Calculations on Mg<sub>2</sub>HgZnSe<sub>4</sub> [Pmm2, orthorhombic] with r2SCAN (remark: doubtful) yield a hole conductivity effective mass (directional harmonic mean) of 0.426 m0.
With PET-OMat-S (machine-learned potential), we obtain for Ti<sub>3</sub>Zn [I4/mmm, tetragonal] a heat of formation of -0.12 eV/atom.
With PBEsol, we obtain for SrNbNO<sub>2</sub> [I4cm, tetragonal] (+0.5% uniaxial strain parallel to [110]) a strain energy per atom of 0.257 meV per atom and a tension-positive uniaxial stress of 1.258 GPa.
With PBEsol, we obtain for Sr<sub>2</sub>Ca<sub>2</sub>SbBiO [I4mm, tetragonal] (+2% uniaxial strain parallel to [001]) (remark: without LO-TO splitting) a highest optical phonon frequency at Γ of 285 cm⁻¹.